* Sn3TaS2Se6 (P2/m, monoclinic): rMGGAC (remark: doubtful: the run may have ended in a false, metastable or unconverged electronic or spin state) density of states within about 0.4 eV of the Fermi level 0.201 states/eV per atom
* ScHf3Co8 (R3m): vdW-DF3-opt1 density of states within about 0.4 eV of the Fermi level 1.293 states/eV per atom
* PdNbSi (Pnma, orthorhombic), biaxially strained by -1% in the (001) plane: GGA-PBEsol density of states within about 0.4 eV of the Fermi level 0.570 states/eV per atom, energy relative to the unstrained cell 3.200 meV/atom, mean in-plane stress, positive in tension -3.474 GPa
* TaZrSrBaO6 (P4/nmm, tetragonal), strained +1.5% in shear between [001] and [110]: r²SCAN density of states within about 0.4 eV of the Fermi level 0.197 states/eV per atom, energy relative to the unstrained cell 0.716 meV/atom, shear stress 1.073 GPa
* NiNb7 (R-3m, rhombohedral), at the lattice parameters of Nb7Pt: GGA-PBEsol density of states within about 0.4 eV of the Fermi level 1.003 states/eV per atom
* Mg4Cd3Se5Te2 (R3m): SCAN density of states within about 0.4 eV of the Fermi level 0.084 states/eV per atom
* HfMoZr4N6 (Pm): rVV10 density of states within about 0.4 eV of the Fermi level 0.334 states/eV per atom
* ordered Ba0.5Sr0.5Mg2.5Hg2.5 (Pmmm, orthorhombic), at the lattice parameters of BaSrMg5Ag5: BEEF-vdW density of states within about 0.4 eV of the Fermi level 0.498 states/eV per atom